compound	symmetry	system	theory	change in net spin moment caused by a single vacancy [μ_B]
Ba$_2$NiO$_6$W	Fm$\bar{3}$m	$\mathrm{Va_{O}}^{0}$	r²SCAN+U	0.00
InKTe$_2$	I4/mcm	$\mathrm{Va_{In}}^{0}$	r²SCAN+rVV10	1
As$_2$Br$_2$Cd$_3$Hg	Pmma	$\mathrm{Va_{Br}}^{0}$	r2SCAN	0.00
In$_2$Mg$_2$Te$_5$	C2	$\mathrm{Va_{Mg}}^{0}$	r2SCAN	0.00
AsSb$_3$Te$_6$	P2$_1$/m	$\mathrm{Va_{Te}}^{0}$	r²SCAN+rVV10	0.00
AgCuHgGeTe4	I-4	neutral Cu vacancy	r²SCAN+rVV10	0.00
AsIrSe	P2$_1$3	$\mathrm{Va_{Se}}^{0}$	r²SCANh	0.00
Ta12Al3C8	P63/mcm	neutral Al vacancy	r2SCAN	0.00
W5N6	P63/mcm	neutral W vacancy	r²SCAN+rVV10	0.00
perovskite LaO$_3$Pd	-	$\mathrm{Va_{O}}^{0}$	r2SCAN	0.00
SbScTe$_3$	R3m	$\mathrm{Va_{Sb}}^{0}$	r²SCAN+rVV10	0.00
La3Ir2B2N3	I4/mmm	neutral N vacancy	r2SCAN	0.86
CoNiPt$_2$	P4/mmm	$\mathrm{Va_{Co}}^{0}$	r2SCAN	-1.76
Fe$_2$GdO$_6$Y	Pmc2$_1$	$\mathrm{Va_{Y}}^{0}$	r2SCAN	1
monoclinic Gd$_2$MoO$_6$	-	$\mathrm{Va_{Mo}}^{0}$	r²SCAN+U	0.00
wittichenite BiCu$_3$S$_3$	-	$\mathrm{Va_{Cu}}^{0}$	r2SCAN	0.00
CsSe$_2$Tl$_3$	C2/m	$\mathrm{Va_{Se}}^{0}$	r2SCAN	0.00
InVO4	Cmcm	neutral V vacancy	r2SCAN	1
Cu$_2$Ga$_2$S$_3$Te	C2	$\mathrm{Va_{S}}^{0}$	r²SCAN+rVV10	0.00
AuILa	P$\bar{3}$m1	$\mathrm{Va_{I}}^{0}$	r²SCAN+rVV10	0.00
melilite-type Ge$_2$MgO$_7$Sr$_2$	-	$\mathrm{Va_{O}}^{0}$	HSE06	0.00
CaO$_{10}$P$_2$V$_2$	Fdd2	$\mathrm{Va_{V}}^{0}$	r²SCAN+U	-5
MgCdZn2Te4	I-42m	neutral Zn vacancy	r2SCAN	0.00
Fe$_3$Li$_4$NiO$_{16}$P$_4$	Pm	$\mathrm{Va_{O}}^{0}$	r²SCAN+U	0.00
NiO$_2$Zn	R$\bar{3}$m	$\mathrm{Va_{Ni}}^{0}$	r²SCAN+U	1.11
Ag$_2$Bi$_2$Ca	Cmcm	$\mathrm{Va_{Bi}}^{0}$	r²SCAN+rVV10	0.00
Bi$_3$O$_7$Sb	P$\bar{1}$	$\mathrm{Va_{O}}^{0}$	r2SCAN	0.00
Cu$_2$HgS$_4$Si	Pmn2$_1$	$\mathrm{Va_{Cu}}^{0}$	r2SCAN	0.00
Ni2Mn3O8	C2/m	neutral Ni vacancy	r²SCAN+U	1.83
cubic GeTe	-	$\mathrm{Va_{Te}}^{0}$	r²SCAN+rVV10	0.00
O$_5$Sn$_2$Zn	Cmcm	$\mathrm{Va_{Zn}}^{0}$	r2SCAN	0.00
MnO$_3$Zn	R3c	$\mathrm{Va_{O}}^{0}$	r2SCAN	0.00